Calculated properties

Formula & Case & Theory & Remark & Result \\
\hline
Al(CH$_3$)$_2$Cl_ads on rhodium (211) & - & RPBE//rev-vdW-DF2 & the same calculation in rev-vdW-DF2 missed its lab check; some starts fell apart, so it may be short-lived & binding energy to the surface (negative if bound) -1.38 eV; formation energy referenced to solid Al and gas-phase CH$_4$, HCl and H$_2$ -1.13 eV \\
amorphous Ta$_2$O$_5$ with 4.7×10¹⁴ OH/cm² & reaction O-H* + AlMe2(OiPr) → O-AlMe(OiPr)* + CH4 (first ligand exchange), 1.27 nm² cell & r2SCAN+rVV10 & one patch of a glass that a learned potential made & new Al-O bond length in the product 1.84 Å \\
polar Pca2₁ ZrO$_2$ containing Er on 6.25% of cation sites together with compensating O-site vacancies on 1.56% of O sites & (111) film at +2% biaxial strain, one quasi-random Zr30Er2O63 cell, single domain, axis 1 the long one and 3 along the polarization as counted from fluorite & LDA & not checked against measurements & piezoelectric modulus d$_{33}$,f of a laterally clamped film along the surface normal 2.05 pm/V \\
amorphous In-Ga oxide (In:Ga = 1:5) & Ga atom (neighbours O at 1.80, 1.82, 1.85 and 1.90 Å; nearest metal Ga at 3.00 Å; 3.07 Å from the defect) at interstitial H (charge 0; as unbonded H; nearest metals Ga at 2.2 Å, Ga at 2.9 Å, Ga at 3.0 Å, Ga at 3.1 Å and Ga at 3.1 Å) & HSE06 on r2SCAN geometries & a learned potential made the glass; this method's Ga and In couplings were 30 to 70% too small in two measured radicals; the isotropic part lacks core polarization; this form is never the stable one in HSE06 & Fermi contact term of the ⁶⁹Ga nucleus -11.3 MHz; ⁶⁹Ga principal hyperfine coupling (smallest in magnitude) -10.7 MHz; ⁶⁹Ga HFC tensor principal value of intermediate magnitude -11.4 MHz; largest-magnitude principal value of the ⁶⁹Ga hyperfine tensor -11.8 MHz \\
amorphous mixed oxide of indium, gallium and zinc in the atomic proportions 1:1:2 & Zn atom (bonded to 4 O; 2.86 Å from the defect) at interstitial H (charge -1; as H on metal; nearest metals Zn at 1.8 Å, In at 1.9 Å, Zn at 2.9 Å, Ga at 3.0 Å and Zn at 3.2 Å) & r²SCAN & not checked against measurements; a learned potential made the glass; usually not the lowest form at this charge; without the cell's charged background, about 0.2 eV higher per unit of positive charge; with the core hole its sign may differ & initial-state Zn 1s core-level shift (CLS) from the mean Zn binding energy in the defect-free film 0.17 eV; initial-state Zn 1s core-level binding energy shift relative to the same atom in the defect-free structure -0.04 eV \\
bare anatase TiO2(101) & adsorbed product of the step MoO2Cl* → MoO2* + Cl* (earlier: MoO2Cl2 dissociates at its bond to Cl), coverage 0.86 per nm² & r2SCAN on r2SCAN+rVV10 geometries & the product may have lower forms & vacuum level (VL) shift due to the adsorbate, referenced to the adsorbate-free surface 0.83 eV \\
oxygen-vacancy–hydrogen complex near the interface of an amorphous HfO$_2$ film on amorphous In$_3$GaZn$_2$O$_8$ & 2.9 Å into the amorphous In3GaZn2O8 from interface 1 & HSE06 & one site in one model; includes a wider rearrangement of the stack; a lower structure may be missing; the passivant doesn't stay bonded at the defect; its depth differs with its charge; not checked against measurements & energy released on binding a free H atom, with the Fermi level at the valence-band maximum of amorphous In$_3$GaZn$_2$O$_8$ 4.94 eV; energy required to remove the H atom to a free atom, with the Fermi level at midgap of amorphous In$_3$GaZn$_2$O$_8$ 3.81 eV; detachment energy of hydrogen as a free atom when the Fermi level lies at the conduction band edge of amorphous In$_3$GaZn$_2$O$_8$ 2.67 eV \\
gaseous Zr(OEt)4 & name: tetraethoxozirconium & ωB97X-D3(BJ) & - & center–ligand internuclear distance R(Zr–O) 1.931 Å; smallest O–Zr–O bond angle 109 deg; largest angle subtended at Zr by two O atoms 110 deg \\